Calculated properties

According to DFT-PBE, antifluorite Na$_2$Se (-2% uniaxial strain along [001]) has an E(ε) − E(0) of 1.529 meV/atom and a stress along the uniaxial loading direction (positive for tension) of -0.763 GPa.
At the PET-OMat-S (machine-learned potential) level, monoclinic Cd$_6$S$_3$Se$_2$Te (Cm, no. 8) (-0.5% uniaxial strain along [100]) shows a cell volume per atom of 28.9 Å³ per atom.
According to DFT (LDA), monoclinic PdP$_2$ (C2/c, no. 15) (+1.5% biaxial strain in the (001) plane, other dimensions held) has an orientationally averaged effective hole mass (harmonic average) of 0.781 m₀, an E(ε) − E(0) of 7.047 meV/atom and a mean in-plane normal stress in the tension-positive convention of 4.495 GPa.
At the GFN1-xTB (tight binding) level, HfZr2TiSe8 (P2/m) shows a computed band gap of 0.00 eV.
At the PBEsol+U level, Mn2EuSb2 (P3m1) (6 GPa) (remark: doubtful) shows a density of states within about 0.2 eV of the Fermi energy of 0.382 states/eV per atom and a spin polarization near the Fermi level of 12.52 %.
According to DFT-r2SCAN, orthorhombic Ag$_3$Sb (Pmm2, no. 25) (-2% uniaxial strain along [001]) has a density of states within about 0.2 eV of the Fermi energy of 0.282 states/eV per atom, a ⟨v$_F$⟩ of 9.444 10⁵ m/s, an E(ε) − E(0) of 1.133 meV/atom and a stress along the uniaxial loading direction (positive for tension) of -0.855 GPa.
At the DFT-PBE level, tetragonal Ti$_2$PbBaO$_6$ (I4mm, no. 107) shows a heat of formation of -2.71 eV per atom.
According to rVV10, In2Al4N3Sb3 (P3m1) (at 6 GPa) has a density of states within about 0.4 eV of the Fermi energy of 0.279 states/eV per atom.
At the DFT-PBE level, monoclinic Zn$_5$MgO$_6$ (Cm, no. 8) shows a computed band gap of 1.15 eV.
At the DFT-PBE level, MgZn2S2Se (P3m1) shows an elastic tensor component C$_{13}$ of 36.06 GPa, an elastic tensor component C$_{33}$ of 110.2 GPa and an elastic tensor component C$_{44}$ of 19.97 GPa.
At the RPBE level, Mn3Ni2AgP3 (Amm2) (-1.6% biaxial strain in the (001) plane) shows a net spin moment of 0.69 μB per atom.
At the PBE+D3(BJ) level, In2Ga2SSe3 (P3m1) shows a lattice parameter a of 3.851 Å, a cell length c of 16.18 Å, a crystal density of 5.100 g/cc, a mean distance to the closest neighbouring atom of 2.541 Å, a minimum distance from Se to its nearest neighbors of 2.502 Å and a first-shell Se bond distance (max.) of 2.619 Å.